DFT results

At the r2SCAN meta-GGA level, a-Hf25.7Pb7.1Ti2.9O64.3 (remark: a learned potential made the glass) shows a static dielectric constant of 19.5.
At the r2SCAN meta-GGA level, a-Al0.54Si0.46O1.28N0.3 (remark: a learned potential made the glass) shows a static dielectric constant of 7.26.
At the r2SCAN meta-GGA level, a-(SiO2)0.78(P2O5)0.099(GeO2)0.121 (remark: a learned potential made the glass) shows a static dielectric constant of 4.22.
According to r2SCAN meta-GGA, a-(SiO2)0.765(Na2O)0.176(MgO)0.059 (remark: a learned potential made the glass) has a static dielectric constant of 5.37.
At the r2SCAN meta-GGA level, a-(SiO2)0.64(Al2O3)0.143(ZrO2)0.217 (remark: a learned potential made the glass) shows a static dielectric constant of 6.88.
At the r2SCAN meta-GGA level, amorphous Ge8In7Se67Te18 (remark: a learned potential made the glass) shows a static dielectric constant of 15.5.
At the r2SCAN meta-GGA level, a-Ge45Te22S33 (remark: a learned potential made the glass) shows a static dielectric constant of 19.2.
According to r2SCAN meta-GGA, amorphous Si85N15 at 2.255 g/cm³ (remark: a learned potential made the glass) has a static dielectric constant of 14.4.
At the r2SCAN meta-GGA level, amorphous Hf32La30Si22Al16 oxide (remark: a learned potential made the glass) shows a static dielectric constant of 14.7.
At the r2SCAN meta-GGA level, a-(SiO2)0.556(SrO)0.374(Al2O3)0.07 (remark: a learned potential made the glass) shows a static dielectric constant of 8.16.
According to r2SCAN meta-GGA, amorphous Si93Zr7 oxynitride with 19% N (remark: a learned potential made the glass) has a static dielectric constant of 5.08.
According to r2SCAN meta-GGA, a-Al–Si–O–N (27.7 at.% Al, 14.9 at.% Si, 29.9 at.% O and 27.6 at.% N) (remark: a learned potential made the glass) has a static dielectric constant of 9.16.